Computed values

| Compound | Case | Theory | Remark | (+1/0) charge transition level above the VBM of SnO [eV] | Trap depth below the SnO conduction band edge, +1/0 transition [eV] | Thermodynamic charge-state transition energy (+1/0) measured from the valence band top of amorphous Al2O3 [eV] | EC − Et (+1/0, a-Al2O3) [eV] |
|---|---|---|---|---|---|---|---|
| vacant oxygen site near the boundary between (001)-oriented SnO and its amorphous Al2O3 overlayer | d = 4.9 Å from interface 2 into a-Al2O3, local coordination 3 × Al | HSE06+D3(BJ) | one site in one model; one charge is only metastable; this method missed its lab check | -0.33 | 0.57 | 3.03 | 2.40 |